First-principles data

crystal  space group  case  functional  result
LaScIn<sub>2</sub>O<sub>6</sub>  No. 155  -  HSE06 hybrid DFT  calculated E<sub>g</sub>^dir 4.464 eV
SiPN<sub>3</sub>  No. 38  -  PET-OMat-S (machine-learned potential)  lowest q = 0 optical phonon frequency ν<sub>opt</sub> (minus sign if imaginary) 77.36 cm^-1
Rb3CrBr6  I4/mmm  at 8 GPa  GGA-PBEsol  magnetic moment per atom 0.30 μB per atom
Ag2TaNbO6  R-3  -  MACE-MPA-0 (machine-learned potential)  bulk modulus K 164 GPa